{"formula": "NbMoRu2", "sg": "P4/mmm", "case": "+0.75% (100) biaxial strain", "xc": "GGA-PBE", "N(E) within ~0.2 eV of EF [states/eV per atom]": 1.116}
{"formula": "ZrTiS4", "sg": "I-4m2", "xc": "MS2", "remark": "doubtful", "N(E) within ~0.2 eV of EF [states/eV per atom]": 0.055}